{"formula": "amorphous InGaZnO4 (cooled at 3 K/ps)", "case": "O atom (bonded to 2 In and 1 Ga; 3.36 Å from the defect) (the lower in coupling of 2 such) at interstitial H (charge +1; as a hydroxyl; nearest metals Zn at 2.4 Å, Zn at 2.4 Å, In at 2.5 Å, Ga at 2.6 Å and Ga at 2.9 Å)", "xc": "LAK on r2SCAN geometries", "remark": "such values missed their lab check; a learned potential made the glass; includes a lasting rearrangement of the glass", "quadrupole coupling C_Q of ¹⁷O [MHz]": 3.80}